Crystal, Case, Functional, Remark, Result
reaction C6H6* → cyclo[CCHCHCHCHCH]* + H* on Si-terminated tetragonal WSi2(112) precovered with 14.5 Si per nm², supercell area of 1.24 nm², harmonic transition-state theory on rev-vdW-DF2, this method missed its lab check on clean surfaces' barriers; the surface itself rearranges; the layer rearranges into a lower form than its reference; the search may have missed a lower arrangement of the layer, "log10 of the reverse rate constant in s⁻¹ at 300 °C, per site at unit coverages -1.5"
step in which adsorbed Al(C2H5)3F and adsorbed RuF4 react to give adsorbed Al(C2H5)2F and adsorbed Ru(C2H5)F4 on Al/Ru-terminated RuAl(110), -, harmonic transition-state theory on RPBE//rev-vdW-DF2, "the barrier may be far too high, as the path may not begin at the reactant's lowest pose; the path's real top is probably higher; only an estimate, as no saddle converged; further bonds break past the saddle", "log10 of the reverse rate constant in s⁻¹ at 300 °C, per site at unit coverages -10.0"
reaction TiCpCl3* → Ti(cyclo[CCHCHCHCH])Cl3* + H* on Si/Ti-terminated C54-TiSi2(131) (axes a < b < c), -, harmonic transition-state theory on optB88-vdW//rev-vdW-DF2, "the same calculation in rev-vdW-DF2 missed its lab check on barriers; an adsorbate's ring lies on the surface, and has nearly left its metal; close to its periodic image, so may depend on the cell's size; the barrier may be too low, as DFT didn't follow the whole path; a much lower path may exist; it probably has a faster way to split", "log10 of the reverse rate constant in s⁻¹ at 300 °C, per site at unit coverages -0.9"
the reaction N2O* → N2* + O* on Mo(110) precovered with 1.7 C6H6 per nm², 1.75 nm² cell, harmonic transition-state theory on rev-vdW-DF2, this method missed its lab check on clean surfaces' barriers, "log10 of the reverse rate constant in s⁻¹ at 300 °C, per site at unit coverages -15.7; common logarithm of the reaction probability per surface collision from the gas phase at 300 °C, layer blocking not included 0.0"
reaction SiH3Cl* → SiH3* + Cl* on Co/Si-terminated CoSi(100) precovered with 8.5 Cl per nm², supercell area of 1.17 nm², harmonic transition-state theory on r2SCAN+rVV10//rev-vdW-DF2, "the same calculation in rev-vdW-DF2 missed its lab check on clean surfaces' barriers; the surface itself rearranges; the layer rearranges into a higher form than its reference, and a lower one may exist; the saddle has no imaginary mode on a rigid slab; the slab's lower magnetic state isn't used", "log10 of the reverse rate constant in s⁻¹ at 300 °C, per site at unit coverages -5.2"
elementary step SiH2I2* → SiHI2* + H* on the Si termination of TaSi2(10-12) at 6.5 nm⁻² I precoverage, supercell area of 1.53 nm², harmonic transition-state theory on r2SCAN+rVV10//rev-vdW-DF2, "the same calculation in rev-vdW-DF2 missed its lab check on clean surfaces' barriers; the surface itself rearranges; the layer rearranges into a higher form than its reference, and a lower one may exist; the barrier may be far too high, as the path may not begin at the reactant's lowest pose; the search may have missed a lower arrangement of the layer; a lower path, on which other bonds change too, may exist", "log10 of the reverse rate constant in s⁻¹ at 300 °C, per site at unit coverages -1.4"
the reaction CH2* + O* → CH* + OH* on Ir(100), -, harmonic transition-state theory on RPBE//rev-vdW-DF2, -, "log10 of the reverse rate constant in s⁻¹ at 300 °C, per site at unit coverages 1.6"
"elementary step NiCl2* → NiCl* + Cl* on NiAl(110) (Al/Ni termination, Ni precoverage 22.4 nm⁻²)", supercell area of 0.94 nm², harmonic transition-state theory on RPBE//rev-vdW-DF2, "the surface itself rearranges; the layer rearranges into a higher form than its reference, and a lower one may exist; an adsorbed state may be short-lived; the layer rearranges into a lower form than its reference; the saddle has no imaginary mode on a rigid slab; the program warned about an electronic state; the saddle is mainly another motion than the bond's breaking", "log10 of the reverse rate constant in s⁻¹ at 300 °C, per site at unit coverages 0.5"
elementary step Si2H6* → SiH3SiH2* + H* on the Si termination of Mo3Si(110) at 8.9 nm⁻² Cl precoverage, supercell area of 1.35 nm², harmonic transition-state theory on RPBE//rev-vdW-DF2, "the layer rearranges into a higher form than its reference, and a lower one may exist; no saddle, and the path may rise further", "log10 of the reverse rate constant in s⁻¹ at 300 °C, per site at unit coverages 7.4; common logarithm of the reaction probability per surface collision from the gas phase at 300 °C, layer blocking not included -24.5"
reaction HI* → H* + I* on Rh(111) precovered with 1.9 (MeCp) per nm², supercell area of 1.57 nm², harmonic transition-state theory on RPBE//rev-vdW-DF2, the saddle is mainly another motion than the bond's breaking, "log10 of the reverse rate constant in s⁻¹ at 300 °C, per site at unit coverages -3.8"
the reaction NiCl2* → NiCl* + Cl* on Ni-terminated δ-Ni2Si(100) (axes b < a < c) precovered with 7.6 CH3 per nm², 1.05 nm² cell, harmonic transition-state theory on optB88-vdW//rev-vdW-DF2, "the same calculation in rev-vdW-DF2 missed its lab check on clean surfaces' barriers; the surface itself rearranges; the layer rearranges into a higher form than its reference, and a lower one may exist; the saddle has no imaginary mode on a rigid slab; the search may have missed a lower arrangement of the layer", "log10 of the reverse rate constant in s⁻¹ at 300 °C, per site at unit coverages 2.8"
the reaction CNH* → NH* + C* on Al/Cu-terminated θ-CuAl2(101), -, harmonic transition-state theory on rev-vdW-DF2, this method missed its lab check on barriers; the surface itself rearranges, "log10 of the reverse rate constant in s⁻¹ at 300 °C, per site at unit coverages -0.8"
dissociation of adsorbed HCOOH into adsorbed HCO and adsorbed OH on Ru(0001) bearing 0.6 p-cymene molecules per nm², "1.59 nm² cell, cymene: p-cymene", harmonic transition-state theory on RPBE//rev-vdW-DF2, an adsorbed state may be short-lived, "log10 of the reverse rate constant in s⁻¹ at 300 °C, per site at unit coverages 5.4"
the reaction Pt(cyclo[CCHCHCHCH])* → Pt* + cyclo[CCHCHCHCH]* on Pt(111), -, harmonic transition-state theory on optB88-vdW//rev-vdW-DF2, the same calculation in rev-vdW-DF2 missed its lab check on barriers; the saddle has no imaginary mode on a rigid slab, "log10 of the reverse rate constant in s⁻¹ at 300 °C, per site at unit coverages 11.1"
reaction Al(iPr-amd)(C2H5)2* → Al(C2H5)2* + iPr-amd* on Al/Cu-terminated η2-CuAl(001) (axes b < c < a), "iPr-amd: N,N'-diisopropylacetamidinate", harmonic transition-state theory on RPBE//rev-vdW-DF2, -, "log10 of the reverse rate constant in s⁻¹ at 300 °C, per site at unit coverages 0.0; log10 of the reactive sticking probability at 300 °C -21.1"
*SiClCH2CHCH2 → *SiCH2CHCH2 + *Cl on the Co/Si-terminated CoSi2(110) facet, -, harmonic transition-state theory on RPBE//rev-vdW-DF2, -, "log10 of the reverse rate constant in s⁻¹ at 300 °C, per site at unit coverages 9.2"
SiH3F* → SiH2F* + H* on the Ni/Si-terminated NiSi(010) surface (lattice parameters b < a < c), -, harmonic transition-state theory on RPBE//rev-vdW-DF2, "a bond is so stretched that an adsorbate may be little more than its pieces; the barrier may be too low, as DFT didn't follow the whole path", "log10 of the reverse rate constant in s⁻¹ at 300 °C, per site at unit coverages 6.8"
reaction HfCpCl3* + SiI3* → HfCpCl2* + SiClI3* on Si-terminated HfSi(210) (axes b < c < a), -, harmonic transition-state theory on rev-vdW-DF2, "this method missed its lab check on barriers; an adsorbate has partly split; a pose with a barely broken bond is lower; the barrier may be too low, as DFT didn't follow the whole path", "log10 of the reverse rate constant in s⁻¹ at 300 °C, per site at unit coverages -0.3"
the reaction Ti(CH3)Cl3* + AlH3* → Ti(CH3)Cl2* + AlH3Cl* on Al-terminated Al3Ti(110), -, harmonic transition-state theory on r2SCAN+rVV10//rev-vdW-DF2, the same calculation in rev-vdW-DF2 missed its lab check on barriers; may include the slab's own magnetism, "log10 of the reverse rate constant in s⁻¹ at 300 °C, per site at unit coverages 6.6"
SiHCl3* dissociation into SiCl3* and H* on the Si-terminated (112) surface of tetragonal MoSi2 with 16.9 preadsorbed F atoms per nm², supercell area of 1.24 nm², harmonic transition-state theory on rev-vdW-DF2, "this method missed its lab check on clean surfaces' barriers; the surface itself rearranges; the layer rearranges into a higher form than its reference, and a lower one may exist; the layer has a lower arrangement that the search missed; may include a further rebuilding of the surface; further bonds break past the saddle", "log10 of the reverse rate constant in s⁻¹ at 300 °C, per site at unit coverages -6.5"
SiH3Cl* scission to SiH3* + Cl* on Si-terminated IrSi (011) (axis convention b < a < c) precovered by 7.6 Si nm⁻², supercell area of 1.57 nm², harmonic transition-state theory on optB88-vdW//rev-vdW-DF2, the same calculation in rev-vdW-DF2 missed its lab check on clean surfaces' barriers; the surface itself rearranges, "log10 of the reverse rate constant in s⁻¹ at 300 °C, per site at unit coverages -0.6"
the reaction O2* → 2 O* on Al-terminated D023-ZrAl3(110), -, harmonic transition-state theory on RPBE//rev-vdW-DF2, "it probably has a faster way to split; no saddle, as the path falls straight to the products; a reactant or product has no intact minimum", "log10 of the reverse rate constant in s⁻¹ at 300 °C, per site at unit coverages -29.9"
elementary step SiH2I2* → SiH2I* + I* on the Si termination of NiSi2(111) at 7.8 nm⁻² Cl precoverage, supercell area of 1.15 nm², harmonic transition-state theory on r2SCAN+rVV10//rev-vdW-DF2, "the same calculation in rev-vdW-DF2 missed its lab check on clean surfaces' barriers; the surface itself rearranges; the layer rearranges into a higher form than its reference, and a lower one may exist; the barrier may be too high, as the path starts above the reactants' lowest state", "log10 of the reverse rate constant in s⁻¹ at 300 °C, per site at unit coverages 3.3"
reaction Hf(CH3O)(MeCp)2(NH)* → Hf(MeCp)2(NH)* + CH3O* on Hf/N-terminated HfN(100), -, harmonic transition-state theory on rev-vdW-DF2, "this method missed its lab check on barriers; an adsorbate's ring lies on the surface, and has nearly left its metal; the barrier may be too low, as DFT didn't follow the whole path", "log10 of the reverse rate constant in s⁻¹ at 300 °C, per site at unit coverages -2.9"